First-principles data

We ran RPBE on r2SCAN geometries on solute Os atoms in TaSi2 [No. 180] (chemical-potential range limited by precipitation of the pure elements or by vacancies forming spontaneously, without other compounds as competing phases) (remark: the same calculation in r2SCAN missed its lab check; this route is in doubt) and found that its Q (V_Ta mechanism, equilibrium, Ta-rich, from the most stable site) is 8.34 eV and its equilibrium Ea for Ta-vacancy-assisted diffusion from the ground-state site, Si-rich is 6.89 eV.